{"compound": "ZrS2", "space_group": "P63mc, No. 186", "system": "self-trapped hole polaron", "method": "r2SCAN+rVV10", "remark": "no self-trapped carrier was found", "trapping energy [eV]": 0.00}
{"compound": "KPO3", "space_group": "P21/c", "system": "self-trapped hole", "method": "r2SCAN", "trapping energy [eV]": 1.29, "level above valence band [eV]": 2.94, "distortion energy [eV]": 1.65}
{"compound": "Be2PN3", "space_group": "Cmc21, No. 36", "system": "self-trapped hole polaron", "method": "r2SCAN", "trapping energy [eV]": 0.08, "level above valence band [eV]": 1.37, "distortion energy [eV]": 1.29, "hopping barrier [eV]": 0.08}
{"compound": "GaZnAgTe3", "space_group": "Cm, No. 8", "system": "self-trapped hole polaron", "method": "r2SCAN+rVV10", "remark": "no self-trapped carrier was found", "trapping energy [eV]": 0.00}
{"compound": "Au3SnP7", "space_group": "P21/m", "system": "self-trapped electron", "method": "r2SCAN", "remark": "no self-trapped carrier was found", "trapping energy [eV]": 0.00}
{"compound": "monoclinic BiBa2SbO6", "system": "excess electron self-trapped as a small polaron", "method": "r2SCAN", "remark": "no self-trapped carrier was found", "trapping energy [eV]": 0.00}
{"compound": "Sr(SCN)2", "space_group": "C2/c", "system": "self-trapped electron", "method": "r2SCAN", "trapping energy [eV]": 0.92, "level below conduction band [eV]": 2.87, "distortion energy [eV]": 1.95}
{"compound": "Sr2V2O7", "space_group": "C2/m", "system": "self-trapped electron", "method": "r2SCAN", "trapping energy [eV]": 0.61, "level below conduction band [eV]": 1.47, "distortion energy [eV]": 0.86, "hopping barrier [eV]": 0.25}
{"compound": "BaAlBO3F2", "space_group": "P-62c, No. 190", "system": "excess electron self-trapped as a small polaron", "method": "r2SCAN", "trapping energy [eV]": 1.10, "level below conduction band [eV]": 3.80, "distortion energy [eV]": 2.70, "hopping barrier [eV]": 1.05}
{"compound": "wurtzite GaSb", "space_group": "P63mc", "system": "self-trapped electron", "method": "r2SCAN+rVV10", "remark": "no self-trapped carrier was found", "trapping energy [eV]": 0.00}
{"compound": "Ge2SiAs3", "space_group": "C2/m, No. 12", "system": "self-trapped hole polaron", "method": "r2SCAN+rVV10", "remark": "no self-trapped carrier was found", "trapping energy [eV]": 0.00}
{"compound": "Al2SbAs", "space_group": "I-42d, No. 122", "system": "excess electron self-trapped as a small polaron", "method": "r2SCAN+rVV10", "remark": "no self-trapped carrier was found", "trapping energy [eV]": 0.00}
{"compound": "MgSr2TeO6", "space_group": "C2/m, No. 12", "system": "excess electron self-trapped as a small polaron", "method": "r2SCAN", "trapping energy [eV]": 0.31, "level below conduction band [eV]": 1.88, "distortion energy [eV]": 1.57}
{"compound": "PtCs2C2", "space_group": "P-3m1, No. 164", "system": "excess electron self-trapped as a small polaron", "method": "r2SCAN", "remark": "no self-trapped carrier was found", "trapping energy [eV]": 0.00}
{"compound": "C16H13ClO2S", "space_group": "P-1, No. 2", "system": "self-trapped hole polaron", "method": "r2SCAN+rVV10", "trapping energy [eV]": 0.07, "level above valence band [eV]": 0.22, "distortion energy [eV]": 0.15}
{"compound": "dolomite CaMg(CO3)2", "space_group": "R-3", "system": "self-trapped electron", "method": "r2SCAN", "trapping energy [eV]": 1.54, "level below conduction band [eV]": 4.09, "distortion energy [eV]": 2.55, "hopping barrier [eV]": 0.86}